First-principles data

## pentamagnesium digallide on top of 4H-SiC(0001)
r2SCAN with HSE06 band edges results
remark: this method failed its lab check
electron barrier: 1.13 eV
hole barrier: 2.00 eV

## Nb3Ir on top of 3C-SiC(110)
r2SCAN results
interface energy: 1.94 J/m²

## trigonal IrGe4(0001) on top of tetragonal silver aluminum selenide (103)
r2SCAN+rVV10 results
shortest distance across: 2.40 Å
interface dipole: -0.96 eV

## film of cubic beryllium sulfide (110) on cubic zirconia(110)
r2SCAN+rVV10 with HSE06 band edges results
valence offset (film less substrate): 1.73 eV
conduction offset (film less substrate): 0.81 eV